a-InGaZnO₄, Zn atom (bonded to 4 O; 3.62 Å from the defect) at interstitial H (charge -1; as a hydroxyl; nearest metals Ga at 2.2 Å, Zn at 2.3 Å, Ga at 2.7 Å, Ga at 2.7 Å and In at 3.0 Å); r2SCAN meta-GGA (remark: not checked against measurements; a learned potential made the glass; metals trap two of the electrons, and in HSE06 such forms are almost never as stable as charge +1; without the cell's charged background, about 0.2 eV higher per unit of positive charge; with the core hole its sign may differ); initial-state ΔBE(Zn 1s) vs. the Zn mean in the defect-free film -0.33 eV; initial-state Zn 1s core-level binding energy shift relative to the same atom in the defect-free structure -0.01 eV